Calculated properties

Within linear response in r2SCAN, cubic LiScRhH6 in F-43m (spin-orbit: if heavy) is found to have an electron-phonon interaction constant λ of 0.48.

Be2Al in P63/mmc was studied in linear response in r2SCAN, where its electron-phonon interaction constant λ equals 0.62.

hexagonal MgMoB4 in P6/mmm (spin-orbit: if heavy) was studied in linear response in r2SCAN, where its electron-phonon interaction constant λ equals 0.34.

trigonal TiMo2C2 in P-3m1 was studied in linear response in r2SCAN, where its electron-phonon interaction constant λ equals 0.43.

tetragonal Zr2O3 in P-4m2 was studied in linear response in r2SCAN, where its electron-phonon interaction constant λ equals 0.36.

ZrB12 in Fm-3m was studied in linear response in PBEsol, where its electron-phonon interaction constant λ equals 0.56.

Within linear response in r2SCAN, tetragonal TiV9W2Si4 in P-4m2 is found to have an electron-phonon interaction constant λ of 0.91.

Within linear response in r2SCAN, orthorhombic Nb2H3 in Fdd2 (spin-orbit: if heavy) is found to have an electron-phonon interaction constant λ of 1.07.

Be3Ti4N6 in R3m was studied in linear response in r2SCAN, where its electron-phonon interaction constant λ equals 0.58.

Within linear response in r2SCAN, tetragonal HoRuAsO in P4/nmm is found to have an electron-phonon interaction constant λ of 0.21.

Within linear response in r2SCAN, Ti2VAl5B16 in P6/mmm is found to have an electron-phonon interaction constant λ of 0.34.

Within linear response in r2SCAN, orthorhombic TiGe2 in Cmcm (spin-orbit: if heavy) is found to have an electron-phonon interaction constant λ of 0.22.

hexagonal LaSi2 in P6/mmm (spin-orbit: if heavy) was studied in linear response in r2SCAN, where its electron-phonon interaction constant λ equals 1.09.

tetragonal Nb4CoGe in P4/mcc (spin-orbit: if heavy) was studied in linear response in r2SCAN, where its electron-phonon interaction constant λ equals 0.63.

hexagonal Mo2Ga2C in P6_3/mmc was studied in linear response in r2SCAN, where its electron-phonon interaction constant λ equals 0.30.

orthorhombic NaBi2 in Cmmm was studied in linear response in PBEsol, where its electron-phonon interaction constant λ equals 0.94.

Within linear response in r2SCAN, B19 MoRh in Pmma (spin-orbit: if heavy) is found to have an electron-phonon interaction constant λ of 0.62.

orthorhombic Rh2B in Pbcn (spin-orbit: if heavy) was studied in linear response in r2SCAN, where its electron-phonon interaction constant λ equals 0.42.

TiNb2 in P-3m1 was studied in linear response in PBEsol, where its electron-phonon interaction constant λ equals 1.25.

Within linear response in r2SCAN, orthorhombic Ti3C2N in Immm is found to have an electron-phonon interaction constant λ of 0.38.

orthorhombic RbTcN2 in Cmce (spin-orbit: if heavy) was studied in linear response in r2SCAN, where its electron-phonon interaction constant λ equals 0.25.

Within linear response in r2SCAN, rhombohedral Zr7N6H2 in R-3m is found to have an electron-phonon interaction constant λ of 0.69.

Within linear response in r2SCAN, SrSi2 in P-3m1 (spin-orbit: if heavy) is found to have an electron-phonon interaction constant λ of 0.21.

cubic ScTc2 in Fd-3m was studied in linear response in r2SCAN, where its electron-phonon interaction constant λ equals 1.19.

Sc2Hf4C7 in I4/mmm was studied in linear response in PBEsol, where its electron-phonon interaction constant λ equals 0.33.

orthorhombic NaC6 in Pmmm (spin-orbit: if heavy) was studied in linear response in r2SCAN, where its electron-phonon interaction constant λ equals 1.00.

Within linear response in PBEsol, Li3PtGe2 in I41/amd is found to have an electron-phonon interaction constant λ of 0.48.

Within linear response in r2SCAN, tetragonal NbV2Si in P4_2/mmc is found to have an electron-phonon interaction constant λ of 1.10.

rhombohedral MgScS2 in R-3m (spin-orbit: if heavy) was studied in linear response in r2SCAN, where its electron-phonon interaction constant λ equals 0.37.

tetragonal NiAlSi in P4_2/mmc (spin-orbit: if heavy) was studied in linear response in r2SCAN, where its electron-phonon interaction constant λ equals 0.23.

cubic PdSbAs in P2_13 was studied in linear response in r2SCAN, where its electron-phonon interaction constant λ equals 0.25.

Within linear response in r2SCAN, LuScMo2C4 in P-3m1 is found to have an electron-phonon interaction constant λ of 1.49.